formula, symmetry, system, method, remark, result
amorphous In-Zn oxide (In:Zn = 5:1), -, "O atom (bonded to 4 In at 2.05 to 2.30 Å), defect-free, quenched sample 3", LAK on r2SCAN geometries, such values missed their lab check; a learned potential made the glass, ¹⁷O C_Q 2.04 MHz
wurtzite AlN, P63mc, "B on Al's site next to C on N's site, charge 0, spin 1/2, about C1 symmetry", r2SCAN on HSE06 geometries, -, total spin-up minus spin-down population of the Al atoms 0.14 electrons; total spin-up minus spin-down population of the B atoms -0.01 electrons; total spin-up minus spin-down population of the C atoms 0.61 electrons; total spin-up minus spin-down population of the N atoms 0.26 electrons
the reaction Zr(CH3CH(CH2)CH3)F3* → ZrF3* + CH3CH(CH2)CH3* on Al-terminated D023-ZrAl3(110), -, -, rev-vdW-DF2, this method missed its lab check, activation energy from the adsorbed reactant 1.20 eV
ZB AlN containing 8.33% magnesium and 8.33% tin (cation basis), -, "no applied stress, one SQS realization with cell contents Al40Mg4Sn4N48", r2SCAN+rVV10, not checked against measurements, a lattice parameter 4.436 Å
pristine InAs (110) facet, -, "surface In atom (bonded to 3 As, and to Cl of the adsorbate; 0.3 Å below the adsorbate-free surface's top heavy atom) beside the adsorbed product of the step MoO2Cl2 → MoO2Cl* + Cl*, adsorption density 0.64 nm⁻²", PBEsol ΔSCF on r2SCAN+rVV10 geometries, "its lab check passed, but had no case like this; the product may have lower forms", XPS chemical shift of In 3d5/2 from the substrate component 0.16 eV
wurtzite GaN, P63mc, "Cd on Ga's site next to Cd on Ga's site, in its lowest form at each charge", r²SCAN, the spin is unsure; not checked against measurements, "relaxation volume in charge state +1 with the Fermi level at the valence band maximum 16.4 Å³; trace of the relaxation volume tensor for q = +1, EF at the CBM 22.1 Å³; change in formation energy per unit tensile biaxial strain in the (001) plane for charge state +1 with the Fermi level at the valence band maximum -345 meV/%; strain derivative of the defect formation energy for uniaxial stress along [100] (tensile strain positive), charge state +1, EF at the VBM, minimum over defect orientations -118 meV/%; maximum strain derivative of the defect formation energy over orientations, uniaxial tension along [100], charge state +1, Fermi level at the VBM -114 meV/%"
one adsorbed Cu atom at a B-type step (triangular microfacet) of Cu(111) with an alternating Cu–Bi step edge, -, -, r2SCAN+rVV10, "this method missed its lab check on barriers; the adatom is metastable, as it's lower once it enters or rearranges the surface; it may sink or react before it hops; the added element's arrangement is assumed", "downhill hopping barrier across the step, from the upper edge 0.988 eV; ESB for a descending hop (descent transition state relative to terrace transition state) 0.916 eV"
(0001)-oriented beta-Si3N4 with surface concentrations of 6.0 NH2/nm2 and 6.0 NH/nm2, -, "reaction Al-N-H* + AlMe3 → Al-N-AlMe2* + CH4 (next cycle's ligand exchange; following N-H* + AlMe3 → N-AlMe2* + CH4 and then N-AlMe2* + NH3 → N-AlMe(NH2)* + CH4 and then N-AlMe(NH2)* + NH3 → N-Al(NH2)2* + CH4; the grafted Al is bonded to one N and two NH2 of the surface), slab area 1.50 nm² per cell", r2SCAN+rVV10, other bonds change too; charges from the smooth valence density, net Bader charge of the reacting N at the TS -1.54 e; net Bader charge of the reacting H at the TS 0.35 e; net Bader charge of the reacting Al at the TS 2.33 e; net Bader charge of the reacting C at the TS -0.51 e